Calculated properties

When the gas-phase reaction InH3(PMe3) → InH3 + PMe3 is calculated with a collision-limit estimate on CCSD(T)//PBE0-D3(BJ) (remark: not checked against measurements), the common logarithm of an upper bound on the high-pressure-limit rate constant in s⁻¹ at 200 °C is 7.7, the common logarithm of an upper bound on the high-pressure-limit rate constant in s⁻¹ at 300 °C is 9.3 and the common logarithm of an upper bound on the high-pressure-limit rate constant in s⁻¹ at 400 °C is 10.4.
When the gas-phase reaction RuCpCl(CO)2 → RuCp(CO)2 + Cl is calculated with a collision-limit estimate on ωB97M(2)//PBE0-D3(BJ) (remark: not checked against measurements), the common logarithm of an upper bound on the high-pressure-limit rate constant in s⁻¹ at 200 °C is -19.8, the common logarithm of an upper bound on the high-pressure-limit rate constant in s⁻¹ at 300 °C is -13.4 and the common logarithm of an upper bound on the high-pressure-limit rate constant in s⁻¹ at 400 °C is -8.9.
We ran a collision-limit estimate on CCSD(T)//PBE0-D3(BJ) on the gas-phase reaction Fe(CO)4(NCMe) → Fe(CO)4 + MeCN (NCMe: acetonitrile) (remark: not checked against measurements; a ground state's spin is unsure; a large T1 diagnostic) and found that its common logarithm of an upper bound on the high-pressure-limit rate constant in s⁻¹ at 200 °C is 4.8, its common logarithm of an upper bound on the high-pressure-limit rate constant in s⁻¹ at 300 °C is 7.3 and its common logarithm of an upper bound on the high-pressure-limit rate constant in s⁻¹ at 400 °C is 9.1.
We ran a collision-limit estimate on PBE0-D3(BJ) on the gas-phase reaction Ta(tBu)F4 → TaF4 + tBu (remark: not checked against measurements) and found that its common logarithm of an upper bound on the high-pressure-limit rate constant in s⁻¹ at 200 °C is -6.2, its common logarithm of an upper bound on the high-pressure-limit rate constant in s⁻¹ at 300 °C is -1.6 and its common logarithm of an upper bound on the high-pressure-limit rate constant in s⁻¹ at 400 °C is 1.5.
When the gas-phase reaction ScCl3(CO) → ScCl3 + CO is calculated with a collision-limit estimate on ωB97M(2)//PBE0-D3(BJ) (remark: not checked against measurements), the common logarithm of an upper bound on the high-pressure-limit rate constant in s⁻¹ at 200 °C is 9.4, the common logarithm of an upper bound on the high-pressure-limit rate constant in s⁻¹ at 300 °C is 10.7 and the common logarithm of an upper bound on the high-pressure-limit rate constant in s⁻¹ at 400 °C is 11.6.
When the gas-phase reaction BH → B + H is calculated with a collision-limit estimate on ωB97M(2)//PBE0-D3(BJ) (remark: not checked against measurements), the common logarithm of an upper bound on the high-pressure-limit rate constant in s⁻¹ at 200 °C is -22.2, the common logarithm of an upper bound on the high-pressure-limit rate constant in s⁻¹ at 300 °C is -15.6 and the common logarithm of an upper bound on the high-pressure-limit rate constant in s⁻¹ at 400 °C is -10.9.
When the gas-phase reaction ScI2 → ScI + I is calculated with a collision-limit estimate on r2SCAN-D4//PBE0-D3(BJ) (remark: not checked against measurements; a ground state's spin is unsure), the common logarithm of an upper bound on the high-pressure-limit rate constant in s⁻¹ at 200 °C is -24.8, the common logarithm of an upper bound on the high-pressure-limit rate constant in s⁻¹ at 300 °C is -17.8 and the common logarithm of an upper bound on the high-pressure-limit rate constant in s⁻¹ at 400 °C is -13.0.
We ran a collision-limit estimate on r2SCAN-D4//PBE0-D3(BJ) on the gas-phase reaction AlH2(NHMe) → AlH2 + NHMe (remark: not checked against measurements) and found that its common logarithm of an upper bound on the high-pressure-limit rate constant in s⁻¹ at 200 °C is -25.3, its common logarithm of an upper bound on the high-pressure-limit rate constant in s⁻¹ at 300 °C is -17.6 and its common logarithm of an upper bound on the high-pressure-limit rate constant in s⁻¹ at 400 °C is -12.3.
We ran a collision-limit estimate on ωB97M-V//PBE0-D3(BJ) on the gas-phase reaction GeMe3(OCH2CF3) → GeMe3 + OCH2CF3 (remark: not checked against measurements) and found that its common logarithm of an upper bound on the high-pressure-limit rate constant in s⁻¹ at 200 °C is -24.8, its common logarithm of an upper bound on the high-pressure-limit rate constant in s⁻¹ at 300 °C is -17.0 and its common logarithm of an upper bound on the high-pressure-limit rate constant in s⁻¹ at 400 °C is -11.5.
When the gas-phase reaction NbCl2 → NbCl + Cl is calculated with a collision-limit estimate on ωB97M-V//PBE0-D3(BJ) (remark: not checked against measurements), the common logarithm of an upper bound on the high-pressure-limit rate constant in s⁻¹ at 200 °C is -37.9, the common logarithm of an upper bound on the high-pressure-limit rate constant in s⁻¹ at 300 °C is -28.4 and the common logarithm of an upper bound on the high-pressure-limit rate constant in s⁻¹ at 400 °C is -21.8.
When the gas-phase reaction ReCl5 → ReCl4 + Cl is calculated with a collision-limit estimate on PBE0-D3(BJ) (remark: not checked against measurements; a ground state's spin is unsure), the common logarithm of an upper bound on the high-pressure-limit rate constant in s⁻¹ at 200 °C is -11.7, the common logarithm of an upper bound on the high-pressure-limit rate constant in s⁻¹ at 300 °C is -6.7 and the common logarithm of an upper bound on the high-pressure-limit rate constant in s⁻¹ at 400 °C is -3.2.
When the gas-phase reaction Hf(GeH3)Cl3 → HfCl3 + GeH3 is calculated with a collision-limit estimate on ωB97M-V//PBE0-D3(BJ) (remark: not checked against measurements), the common logarithm of an upper bound on the high-pressure-limit rate constant in s⁻¹ at 200 °C is -9.3, the common logarithm of an upper bound on the high-pressure-limit rate constant in s⁻¹ at 300 °C is -4.6 and the common logarithm of an upper bound on the high-pressure-limit rate constant in s⁻¹ at 400 °C is -1.2.